First-principles data

r2SCAN+rVV10 predicts that KBa<sub>2</sub>Ge<sub>3</sub>SbSe [No. 42] has a mass per unit volume of 4.79 g/cm³ and an energy of cohesion of 3.83 eV atom⁻¹. HSE06 predicts that InRe<sub>3</sub>N<sub>6</sub> [No. 182] has a calculated lowest direct bandgap of 1.08 eV and a calculated E<sub>g</sub>^SOC of 1.06 eV. band alignment in G0W0 (on r2SCAN's bands) predicts that Rb<sub>7</sub>InTe<sub>4</sub>(0001) [No. 166] (remark: about 0.4 eV more on a face of like energy) has a quasiparticle ionisation energy (IE) from G_0W_0 of 3.53 eV and an EA (G0W0, most stable surface) of 0.57 eV. r²SCAN predicts that Cd2Cr3IrS8 [Pmma] has a largest site-resolved magnetic moment of 2.81 μ_B, a magnetization of 0.00 T and an energy advantage of parallel spin alignment over the best alternative arrangement of -3 meV per magnetic atom. r²SCAN predicts that Ca<sub>3</sub>Hf<sub>2</sub>O<sub>7</sub> [No. 36] has a calculated band gap E<sub>g</sub> of 5.04 eV. r²SCAN gives OsRh<sub>7</sub>Ge<sub>4</sub> [No. 6] a magnetic moment per atom of 0.00 Bohr magnetons per atom. RPBE gives CaCu<sub>4</sub>Au<sub>3</sub>O<sub>12</sub>(110) [No. 204] (slab: large) a RPBE adsorption energy of H<sub>2</sub>O of -0.50 eV. HSE06 gives MgNiO<sub>3</sub> [No. 148] a calculated lowest direct bandgap of 3.20 eV. r²SCAN predicts that Na2PtCuAl4Ge2 [I4/mmm] has a G of 38.4 GPa and a Young's modulus E of 94.7 GPa. r²SCAN predicts that Al<sub>2</sub>W<sub>3</sub>N<sub>6</sub> [No. 193] has a mass per unit volume of 10.71 g/cm³, a formation energy with respect to competing phases of -36 meV/atom and an energy of cohesion of 6.41 eV atom⁻¹. r2SCANh predicts that Ca23PtSb8(BO3)8 [P3] (remark: the magnetic order is undecided) has a largest site-resolved magnetic moment of 0.22 μ_B and a magnetization of 0.01 T. r²SCAN predicts that Ba<sub>3</sub>TiO<sub>5</sub> [No. 129] has a magnetic moment per atom of 0.00 Bohr magnetons per atom. HSEsol gives Ag16BiAl7B8Se32 [P-4] a cell volume per atom of 21.6 Å³/atom. HSE06, as a correction to r2SCAN+rVV10 predicts that Ca<sub>2</sub>GeSe<sub>4</sub>(100) [No. 62] (against: water) (remark: about 0.6 eV less on a face of like energy) has an IP_HSE06 of 6.95 eV and an electron affinity (EA) from the HSE06 hybrid functional of 4.18 eV. r²SCAN predicts that the (01-18) surface of TaV2C2 [R-3m] has a workfunction of 3.75 eV. r2SCAN+rVV10 predicts that Rb<sub>3</sub>Mg<sub>3</sub>H<sub>2</sub>Br<sub>7</sub> [No. 63] has a cell volume per atom of 28.4 Å³/atom.